DFT results

α-cristobalite SiO₂ (101) with silanol number αOH = 4.9 nm⁻² (single silanols), O atom (in C6H20GeHfN3O3; bonded to Ge and Hf; accepting an H bond from O) of the adsorbed product of the step Ge-O-H* + Hf(NMe2)4 → Ge-O-Hf(NMe2)3* + HNMe2 (earlier: GeCl4 binds at O-H and loses Cl as HCl, then H2O replaces the grafted group's Cl with OH, releasing HCl (three times)), adsorbate coverage of 0.61 per nm² by r2SCAN ΔSCF on r2SCAN+rVV10 geometries (remark: not checked against measurements; the product may have lower forms) -> EB(O 1s) − EB(O 1s of O bonded to 2 H in gas-phase H₂O) -3.60 eV, ΔBE_initial(O 1s) vs. O bonded to 2 H in H₂O(g) -0.08 eV, O 1s final-state shift (screening part only) vs. O bonded to 2 H in H₂O(g) -3.52 eV
alpha-aluminum oxide in R-3c, complex formed by the O vacancy and substitutional Ga on the Al site (V_O–Ga_Al), charge +2, atom: O with 1 Ga at 1.89 Å and 3 Al at 1.90 to 2.00 Å, 1.9 Å from the defect by r2SCAN ΔSCF (remark: such values missed their lab check) -> O 1s core-level shift (CLS) referenced to the ideal bulk crystal 1.10 eV, initial-state O 1s binding-energy shift with respect to the pristine crystal 1.47 eV, final-state contribution to the O 1s core-level shift relative to the perfect crystal -0.37 eV
(0001) surface of β-Si₃N₄ with NH₂ and NH coverages of 6.0 and 6.0 nm⁻², O atom (in C8H8O2Ru; bonded to C; one of 2 alike) of the adsorbed product of the step Ru(chd)(CO)3 → Ru(chd)(CO)2* + CO (chd = 1,3-cyclohexadiene), adsorbate coverage of 0.67 per nm² by r2SCAN ΔSCF on r2SCAN+rVV10 geometries (remark: not checked against measurements; the product may have lower forms) -> core-level O 1s binding-energy shift (relative to O bonded to C in gaseous Ru(chd)(CO)3) -2.44 eV, initial-state part of the O 1s shift (relative to O bonded to C in gaseous Ru(chd)(CO)3) -1.55 eV, final-state (screening) part of the O 1s shift (relative to O bonded to C in gaseous Ru(chd)(CO)3) -0.89 eV
amorphous InGaZnO_x (In/Ga/Zn molar ratio 3/1/2), O atom (neighbours Ga at 1.90 Å (which has 5 O), In at 2.04 Å (5 O), In at 2.20 Å (6 O)), pristine, quenched model 2 by r2SCAN ΔSCF (remark: not checked against measurements; a learned potential made the glass) -> ΔEB(O 1s) with respect to the pristine-film O average -0.19 eV
model 2 of the amorphous SiO₂/amorphous InGaZnO₄ heterostructure, mean line of the regular O atoms inside the amorphous SiO2 in a stack by HSE06 ΔSCF (remark: one small model of the interface; includes this model's interface dipole) -> O 1s core-level shift with respect to the mean binding energy in the a-InGaZnO₄ interior 1.82 eV
melt-quenched amorphous InGaZnO₄ (quench rate 3 K/ps), random atom, free of defects by r2SCAN ΔSCF (remark: not checked against measurements; a learned potential made the glass) -> O 1s core-level shift (CLS) averaged over 56 sites and referenced to the mean O binding energy in the defect-free film 0.04 eV, lowest O 1s core-level shift among 56 sites, relative to the mean O 1s binding energy of the defect-free film -0.83 eV, O 1s chemical shift with respect to the average O 1s binding energy in the defect-free film, highest of 56 sites 0.97 eV, dispersion (1 s.d.) of oxygen 1s core-level shifts among 56 sites 0.43 eV, average O 1s BE shift for the 7 sites with 2 Ga and 1 Zn nearest neighbors (vs. the O mean in the defect-free film) 0.28 eV, average O 1s BE shift for the 3 sites with 1 Ga and 2 Zn nearest neighbors (vs. the O mean in the defect-free film) -0.31 eV
non-crystalline Ga-Zn oxide of metal composition Ga:Zn = 1:5, O atom (neighbours Zn at 1.83 Å (which has 3 O), Zn at 1.90 Å (4 O), Zn at 1.94 Å (4 O); 2.76 Å from the defect) at an O vacancy holding one H (charge +1; as H on metal; the missing O was bonded to 1 Ga and 2 Zn; nearest metals Ga at 1.9 Å, Zn at 2.0 Å, Zn at 2.6 Å, Zn at 2.8 Å and Zn at 2.9 Å) by LAK ΔSCF on r2SCAN geometries (remark: not checked against measurements; a learned potential made the glass; includes a lasting rearrangement of the glass; without the cell's charged background, about 0.2 eV higher per unit of positive charge) -> ΔEB(O 1s) with respect to the pristine-film O average -0.42 eV
monoclinic HfO₂(001) film on an amorphous SiO₂ substrate, O atom (bonded to 3 Hf at 2.06 to 2.16 Å; 3.5 Å from the defect's centre; 3.1 Å into the monoclinic HfO2 from the interface) at an O vacancy with added 2 H (charge +2; 0.9 Å into the monoclinic HfO2 from the interface) in a stack by r2SCAN ΔSCF on HSE06 geometries (remark: atoms' shifts narrowly missed their lab check; one small model of the interface) -> ΔEB(O 1s) relative to the average inside defect-free monoclinic HfO₂ 0.68 eV
monoclinic HfO₂(010) sandwiched between TiN(001) electrodes with an excess of 3.7 O atoms/nm², O atom (bonded to 1 Ti at 1.95 Å and 2 Hf at 2.12 to 2.21 Å; 3.1 Å from the defect's centre; 2.1 Å into the monoclinic HfO2(010) from the electrode's outer plane) at C on N's site (in the electrode's outer plane) in a stack by PBEsol ΔSCF on r2SCAN geometries (remark: atoms' shifts narrowly missed their lab check; one small model of the interface; the shift's zero is unsure by a few tenths of an eV) -> O 1s XPS chemical shift relative to the average binding energy 3–5.5 Å from the metal electrode in defect-free monoclinic HfO₂(010) -0.56 eV, O 1s binding energy shift due to initial-state effects, taking as reference the mean line 3 to 5.5 Å from the metal in the defect-free monoclinic HfO₂(010) film 0.00 eV, final-state relaxation contribution to the O 1s binding energy shift relative to the average for atoms 3 to 5.5 Å from the metal in pristine monoclinic HfO₂(010) -0.56 eV
amorphous In-Ga-Zn oxide (In:Ga:Zn = 5:1:3), O atom (of a hydroxyl; neighbours In at 2.21 Å (which has 6 O), In at 2.33 Å (6 O), In at 2.44 Å (5 O); H at 1.005 Å; 1.01 Å from the defect) at interstitial H (charge +1; as a hydroxyl; nearest metals In at 2.5 Å, In at 2.6 Å, In at 2.7 Å, In at 2.7 Å and In at 3.0 Å) by r2SCAN ΔSCF (remark: a learned potential made the glass; without the cell's charged background, about 0.2 eV higher per unit of positive charge) -> ΔEB(O 1s) with respect to the pristine-film O average 1.55 eV
Al2O3 on Ga-terminated GaAs(001), O atom (bonded to 4 Al at 1.88 to 2.19 Å; 3.4 Å into the amorphous Al2O3 from the interface) in a stack by PBEsol ΔSCF on HSE06 geometries (remark: atoms' shifts narrowly missed their lab check; one small model of the interface) -> O 1s core-level shift with respect to the mean binding energy in the a-Al₂O₃ interior 0.02 eV, O 1s BE shift due to initial-state effects, relative to the average BE inside the a-Al₂O₃ layer 0.30 eV, electronic relaxation contribution to the O 1s BE shift from the average over interior oxygen atoms of the amorphous Al₂O₃ -0.28 eV
wurtzite zinc(II) oxide, substitutional F on the O site (F_O), charge +1, atom: O with 4 Zn at 1.93 to 1.99 Å, 3.2 Å from the defect by HSE06 ΔSCF on r2SCAN geometries (remark: such values missed their lab check) -> O 1s core-level shift (CLS) referenced to the ideal bulk crystal 0.56 eV
clean (010) face of orthorhombic NiSi (Pnma, shortest axis b), O atom (bonded to C; O-C 1.16 Å) of intact adsorbed Co(CO)3(NO), adsorbate coverage of 0.89 per nm² by PBEsol ΔSCF on r2SCAN+rVV10 geometries (remark: not checked against measurements; the thin slab distorts; the surface is metastable, as it has a lower form; partly dissociated, with a bond stretched by over 18%; a bond of the surface opens) -> O 1s BE shift (after adding the work function of the surface without adsorbates, reference: O attached to C in Co(CO)₃(NO) vapor) -3.58 eV
Si₂N₂O film on the Si(001) substrate, O atom (bonded to 2 Si at 1.60 to 1.62 Å with an angle of 116°; 2.6 Å from the defect's centre; 4.1 Å into the amorphous Si2N2O from the interface) at a Si dangling bond (backed by two N and one O) with added OH (charge 0; 3.9 Å into the amorphous Si2N2O from the interface) in a stack by r2SCAN ΔSCF on HSE06 geometries (remark: atoms' shifts narrowly missed their lab check; one small model of the interface) -> O 1s core-level shift (CLS) referenced to the same atom in the defect-free cell 0.40 eV
amorphous InGaZnO_x (In/Ga/Zn molar ratio 3/1/1), O atom (neighbours Zn at 1.95 Å (which has 4 O), Zn at 1.96 Å (4 O), Zn at 1.97 Å (4 O), In at 2.11 Å (6 O); 2.91 Å from the defect) at an O vacancy holding one H (charge +1; as H on metal; the missing O was bonded to 2 In and 2 Zn; nearest metals Zn at 1.8 Å, In at 2.2 Å, Zn at 2.6 Å, In at 3.1 Å and Ga at 3.1 Å) by r2SCAN ΔSCF (remark: not checked against measurements; a learned potential made the glass; without the cell's charged background, about 0.2 eV higher per unit of positive charge) -> ΔEB(O 1s) with respect to the pristine-film O average 0.18 eV
SiO2 on the polar faces of 4H-SiC (model 4), O atom (bonded to 2 Si at 1.63 to 1.64 Å with an angle of 133°; 5.0 Å into the amorphous SiO2 from the interface at the Si face (0001) of 4H-SiC) in a stack by PBEsol ΔSCF on HSE06 geometries (remark: atoms' shifts narrowly missed their lab check; one small model of the interface) -> O 1s core-level shift with respect to the mean binding energy in the a-SiO₂ interior -0.10 eV, O 1s BE shift due to initial-state effects, relative to the average BE inside the a-SiO₂ layer -0.05 eV, electronic relaxation contribution to the O 1s BE shift from the average over interior oxygen atoms of the amorphous SiO₂ -0.05 eV
alpha-quartz GeO2 in P3121, vacancy of Ge next to interstitial H, charge -1, atom: O with 1 H at 1.02 Å and 1 Ge at 1.72 Å, 1.0 Å from the defect by HSE06 ΔSCF on r2SCAN geometries (remark: such values missed their lab check) -> O 1s core-level shift (CLS) referenced to the ideal bulk crystal -1.44 eV
amorphous InGaZnO_x (In/Ga/Zn molar ratio 1/1/2), O atom (neighbours Ga at 1.88 Å (which has 4 O), Zn at 1.94 Å (4 O), Zn at 2.03 Å (5 O), In at 2.26 Å (5 O)), pristine, quenched model 6 by LAK ΔSCF on r2SCAN geometries (remark: not checked against measurements; a learned potential made the glass) -> ΔEB(O 1s) with respect to the pristine-film O average 0.20 eV
Al₂O₃ film on the Si(001) substrate, O atom (bonded to 1 Si at 1.60 Å and 1 Al at 1.76 Å with an angle of 175°; 3.3 Å from the defect's centre; 1.2 Å into the amorphous Al2O3 from the interface) at a Si dangling bond (backed by three Si) (charge +1; 1.0 Å into the Si from the interface) in a stack by HSE06 ΔSCF (remark: atoms' shifts narrowly missed their lab check; one small model of the interface) -> ΔBE(O 1s) vs. the interior mean of defect-free amorphous Al₂O₃ -0.62 eV
hydroxylated monoclinic HfO₂ (-111) facet with 2.3 terminal OH and 2.3 μ-OH groups per nm², O atom (in C3H5O2; bonded to C, and to Hf of the surface; one of 2 alike) of reacted EtCOOH (split into C3H5O2 (on Hf) and H (on O)), adsorbate coverage of 0.76 per nm² by HSE06 ΔSCF on r2SCAN+rVV10 geometries (remark: not checked against measurements; other products may be lower) -> core-level O 1s binding-energy shift (relative to O bonded to C in gaseous EtCOOH) -0.96 eV
non-crystalline Ga-Zn oxide of metal composition Ga:Zn = 5:1, O atom (neighbours Ga at 1.82 Å (which has 4 O), Ga at 1.84 Å (5 O), Ga at 1.90 Å (4 O); 2.58 Å from the defect) at interstitial H (charge -1; as H on metal; nearest metals Ga at 1.6 Å, Ga at 2.5 Å, Ga at 2.8 Å, Ga at 3.0 Å and Ga at 3.3 Å) by r2SCAN ΔSCF (remark: not checked against measurements; a learned potential made the glass; usually not the lowest form at this charge; without the cell's charged background, about 0.2 eV higher per unit of positive charge) -> ΔEB(O 1s) with respect to the pristine-film O average -0.49 eV
amorphous InGaZnO_x (In/Ga/Zn molar ratio 1/2/1), O atom (of a hydroxyl; neighbours Zn at 2.06 Å (which has 4 O), In at 2.21 Å (5 O), In at 2.37 Å (5 O); H at 0.990 Å; 0.99 Å from the defect) at interstitial H (charge -1; as a hydroxyl; nearest metals Zn at 2.3 Å, Zn at 2.4 Å, Ga at 2.5 Å, In at 2.7 Å and In at 3.0 Å) by r2SCAN ΔSCF (remark: a learned potential made the glass; metals trap two of the electrons, and in HSE06 such forms are almost never as stable as charge +1; without the cell's charged background, about 0.2 eV higher per unit of positive charge) -> ΔEB(O 1s) with respect to the pristine-film O average 0.62 eV
amorphous HfO₂ on an amorphous In₃GaZn₂O₈ substrate, O atom (bonded to 1 Zn at 2.03 Å and 3 In at 2.06 to 2.25 Å; 4.9 Å into the amorphous In3GaZn2O8 from the interface) in a stack by r2SCAN ΔSCF on HSE06 geometries (remark: atoms' shifts narrowly missed their lab check; one small model of the interface) -> O 1s core-level shift with respect to the mean binding energy in the a-In₃GaZn₂O₈ interior 0.23 eV
non-crystalline Ga-Zn oxide of metal composition Ga:Zn = 1:1, O atom (neighbours Ga at 1.89 Å (which has 4 O), Ga at 1.90 Å (5 O), Ga at 1.99 Å (4 O); 3.97 Å from the defect) at an O vacancy holding one H (charge +1; as H on metal; the missing O was bonded to 2 Ga and 1 Zn; nearest metals Zn at 1.9 Å, Ga at 2.1 Å, Ga at 2.2 Å, Ga at 3.2 Å and Zn at 3.2 Å) by r2SCAN ΔSCF (remark: not checked against measurements; a learned potential made the glass; without the cell's charged background, about 0.2 eV higher per unit of positive charge) -> ΔEB(O 1s) with respect to the pristine-film O average 0.29 eV